At the PBEsol level, HfTiN2 (C2/m) (+3% biaxial strain in the (100) plane) shows an atomic volume of 10.8 A^3/atom.

At the PET-MAD-S 1.6 (machine-learned potential) level, Al5P4Sb (Imm2) shows a lowest Γ-point phonon frequency excluding acoustic modes (imaginary reported as negative) of 73.73 1/cm.